## Ga$_{4}$Se$_{3}$S (Pmc2$_{1}$, orthorhombic), neutral Ga vacancy (site 2 of 4), relative to the pure elements, supercell of 32 atoms
r²SCAN+D3(BJ) results
energy of formation: 2.6 eV

## CsGaS$_{3}$ (P2$_{1}$/c, monoclinic), Ge atom occupying a Ga lattice site, 1/8 substitution
DFT (LDA) results
remark: doubtful: it includes the strain energy of another functional's geometry
substitutional energy: 2.0 eV